Simulation summary

InScS3, neutral vacancy on the scandium sublattice (V_{Sc}) in a sheet, 20-atom supercell, elemental reference states by BLYP (remark: doubtful: the cell, or its vacuum, may be too small for this result) -> energy of formation 7.12 eV
disodium hexafluorotitanate in P-31m, trigonal, neutral vacancy on the fluorine sublattice (V_{F}), 27-atom supercell, elemental reference states by SevenNet-l3i5 (machine-learned potential) -> energy of formation 4.65 eV
SnGeSi4 in P3m1, trigonal, neutral vacancy on the germanium sublattice (V_{Ge}) (next to 1 Ge and 3 Si), 36-atom supercell, elemental reference states by r2SCAN+SOC (remark: doubtful: it includes the strain energy of another functional's geometry) -> energy of formation 0.89 eV
HfTiMoPd in P4mm, neutral Mo vacancy, 32-atom cell, from the pure elements by PET-OMat-S (machine-learned potential) -> energy of formation 2.14 eV
Pt2NiCuAl6 in P3m1, neutral Al vacancy (next to 3 Cu and 3 Pt), 30-atom cell, from the pure elements by DFT-r2SCAN -> energy of formation 1.73 eV
CdK2Cs2P2 in R-3m, rhombohedral, neutral cesium on the potassium site (Cs_{K}), 49-atom supercell, elemental reference states by PET-MAD-S 1.6 (machine-learned potential) -> energy of formation 0.05 eV
WVNb in Imma, orthorhombic, neutral vacancy on the vanadium sublattice (v_{V}), 36-atom supercell, elemental reference states by SOGGA11 (remark: doubtful: it includes the strain energy of another functional's geometry) -> energy of formation 2.59 eV
FeIrO4 in I41md, neutral O vacancy (next to 1 Fe and 2 Ir), 24-atom cell, from the pure elements by mBEEF (remark: doubtful: it includes the strain energy of another functional's geometry) -> energy of formation 3.61 eV